Calculated properties

- Ge(100)-(2×1):H with one H per dimer atom, reaction Ge-H* + BCl3 → Ge-Cl* + BHCl2, 1.28 nm² cell: r²SCAN+rVV10 dTS(Ge–Cl) of the bond formed in the reaction 2.76 Å, dTS(B–H) of the bond formed in the reaction 1.25 Å, dTS(Ge–H) of the bond cleaved in the reaction 1.92 Å, dTS(B–Cl) of the bond cleaved in the reaction 1.90 Å, lower bound for the imaginary normal-mode frequency of the first-order saddle point 144 cm-1, ΔE_ZPE of the transition state with respect to the isolated reactants 0.04 eV
- dimerized Si0.5Ge0.5(100)-(2×1) with all dimer atoms singly capped by chlorine, etch step (*Ge)2(*SiCl)GeCl + HCl(g) → (*Ge)2GeCl2 + *SiHCl (HCl breaking the Ge-Si dimer bond), at the Ge that starts bonded to Cl at 2.16, Ge at 2.44, Ge at 2.45 and Si at 2.47 Å, whose 2.47 Å bond breaks, 1.22 nm² cell: r²SCAN+rVV10 (remark: one random arrangement of the alloy) Ge-Cl distance at the transition state (a bond that the reaction forms) 3.17 Å, Si-H distance at the transition state (a bond that the reaction forms) 1.71 Å, scissile Cl–H bond length in the transition structure 1.85 Å, scissile Ge–Si bond length in the transition structure 3.05 Å, lower limit for the imaginary reaction-coordinate frequency of the activated complex 717 cm-1